{"formula": "SrMgZnSn2", "sg": "P4/nmm", "xc": "r2SCAN", "electronic density of states N(EF) with SO coupling [per eV per atom]": 0.25}
{"formula": "Hf3Pd5", "sg": "P4/mmm", "xc": "r2SCAN", "electronic density of states N(EF) with SO coupling [per eV per atom]": 0.43}
{"formula": "La3Pd3Te4", "sg": "I-43d", "xc": "r²SCAN+rVV10", "electronic density of states N(EF) with SO coupling [per eV per atom]": 0.74}
{"formula": "Y2PtCuGa4", "sg": "Amm2", "xc": "r2SCAN", "electronic density of states N(EF) with SO coupling [per eV per atom]": 0.27}